Computed values

At the DFT-r2SCAN level, ZnO (P63mc) with Mo on 2.08% of the Zn sites (8.8×10²⁰ cm⁻³) (periodic array of neutral dopants, at the undoped r2SCAN lattice, no spin-orbit coupling) (remark: not checked against measurements) shows a mean energy of the third-lowest minority-spin Mo d level in the conduction band (above the valence band edge) of 3.93 eV, a bottom of the third-lowest minority-spin Mo d level in the conduction band (above the valence band edge) of 3.74 eV, a top of the third-lowest minority-spin Mo d level in the conduction band (above the valence band edge) of 4.23 eV, a filling of the third-lowest minority-spin Mo d level in the conduction band of 0.0 % and a share on Mo of the third-lowest minority-spin Mo d level in the conduction band of 49 %.